## HfO8Zr3 [Pmm2], under uniaxial strain of +2% in the [001] direction
DFT (PBEsol) results
electron effective mass: 0.83 m_e

## TiO2 [P6222]
DFT (PBE) results
electron effective mass: 1.20 m_e
experiment: TiO2 (anatase, I41/amd): electron mass = 1 m_e (single crystal)

## BF10PPb [P-62m]
DFT (PBEsol) results
electron effective mass: 1.19 m_e

## HfSe8Zr3 [Amm2]
DFT (PBEsol) results
remark: doubtful: the gap is so narrow that the bands may be inverted
electron effective mass: 0.53 m_e

## Ga2In3N6Sc [C2/m], under uniaxial strain of +3% in the [001] direction, other dimensions fixed
mBJ results
electron effective mass: 0.18 m_e

## BrCu2I [Pmc2_1]
DFT (PBE) results
electron effective mass: 0.15 m_e

## NaLiH2 [P4/mmm], -1% biaxial strain in the (001) plane
DFT (r2SCAN) results
remark: doubtful
electron effective mass: 0.48 m_e

## IPZr, free-standing 2D crystal, in-plane ε_xx = ε_yy = +1%
DFT (PBEsol) results
electron effective mass: 0.60 m_e

## rhombohedral aluminum carbide, under uniaxial strain of +2.4% in the [1-100] direction
DFT (PBE) results
remark: doubtful
electron effective mass: 0.33 m_e

## BaCaHf2O6 [Fm-3m]
DFT (PBE) results
electron effective mass: 0.51 m_e

## griceite (lithium fluoride)
GLLB-SC results
electron effective mass: 0.91 m_e

## MgPbSSe [P3m1]
DFT-LDA results
electron effective mass: 0.25 m_e

## SnPtS4 [P3m1]
GLLB-SC results
electron effective mass: 0.57 m_e

## HfK2MgO4 [C2/m], under uniaxial strain of -2% in the [001] direction
DFT (PBE) results
electron effective mass: 0.79 m_e

## AlGaO3 [R3m]
DFT (PBEsol) results
electron effective mass: 0.29 m_e

## BAlAsSb [R3m]
DFT (PBE) results
electron effective mass: 0.34 m_e

## Ga4SSe2Te [P3m1]
DFT-LDA results
electron effective mass: 0.11 m_e

## Zn2SnSiO6 [P21/c]
LAK results
electron effective mass: 0.27 m_e

## HfS4Zr [P2/m], under biaxial strain of +2% in the (100) plane, other dimensions fixed
DFT (PBE) results
remark: doubtful
electron effective mass: 0.66 m_e

## tin(II) iodide [Pnma]
DFT-LDA results
remark: doubtful
electron effective mass: 0.50 m_e

## Al3InN4 [Cm], under uniaxial strain of -3% in the [010] direction
LAK results
electron effective mass: 0.28 m_e

## 24R-silicon carbide, +3% biaxial strain parallel to (0001)
GFN1-xTB (tight binding) results
electron effective mass: 0.62 m_e
experiment: unstrained SiC (phase not stated): electron mass = 0.6 m_e

## CaSe4Y2 [Fd-3m]
DFT (PBE) results
electron effective mass: 0.48 m_e

## BiCa3O8P [R3m]
DFT (PBEsol) results
electron effective mass: 0.29 m_e